With PBEsol, we obtain for Fe10TiHf (space group C2/m) (remark: doubtful: it relaxed to a cell whose proportions differ from the given one's by over 8%) a ΔH_mix relative to TiFe5 (Cmmm) and HfFe5 (Cmmm) of 6.248 meV per atom, a Poisson's ratio (Voigt–Reuss–Hill average) of 0.318, a longitudinal acoustic velocity (polycrystalline average) of 5.856 km/s, a v_t (polycrystal) of 3.024 km/s and an elastic Debye temperature θ_D of 442.1 K.